{"formula": "KIBr6", "sg": "C2/m", "case": "Cs substituting for K, 1 in 4", "xc": "PBEsol", "substitution energy [eV]": -0.24}
{"formula": "Hf4C2AsSe", "sg": "P-6m2", "case": "(11-20) surface, 6.8 Å film", "xc": "r2SCAN+SOC", "work function [eV]": 3.85}